Compound; System; Functional; Remark; Shortest adsorbate–surface In–Ru distance [Å]; Shortest adsorbate–surface Cl–Ru distance [Å]; Largest In-Cl bond length change, adsorbed minus free molecule [Å]
InCl₃ on Ru(0001) precovered with 0.25 ML O in hcp sites, (2×2) cell; coverage 0.99 per nm², intact; r2SCAN+rVV10; "partly dissociated, with a bond stretched by over 18%; at best metastable, as a reacted form is lower in r2SCAN+rVV10"; 2.69; 2.39; 0.501